Calculated properties

rhombohedral Zn₂InSbO₆ [R3, No. 146] was studied in r²SCAN, where its formation energy per atom equals -1.68 eV/atom.
Within r²SCAN, trigonal Ba₂MgO₃ [P3̄m1, No. 164] is found to have a formation energy per atom of -2.52 eV/atom.
Within r²SCAN, monoclinic Sr₂MgTeO₆ [C2/m, No. 12] is found to have a formation energy per atom of -2.55 eV/atom.
monoclinic Ca₂LaAu₃ [P2₁/m, No. 11] was studied in r²SCAN, where its formation energy per atom equals -0.86 eV/atom.
Measurements on AgGaTe2 (I-42d) find a formation enthalpy of -140.2 kJ/mol. tetragonal AgGaTe₂ (silver gallium ditelluride) [I4̄2d, No. 122] was studied in r2SCANh, where its formation energy per atom equals -0.39 eV/atom.
CdBeS2 [Pna21] was studied in r²SCAN, where its formation energy per atom equals -0.98 eV/atom.
tetragonal YMgIn₂ [I4̄2m, No. 121] was studied in r²SCAN, where its formation energy per atom equals -0.40 eV/atom.
Within r²SCAN, rhombohedral Ba₃Sb₂O₈ [R3̄m, No. 166] is found to have a formation energy per atom of -2.33 eV/atom.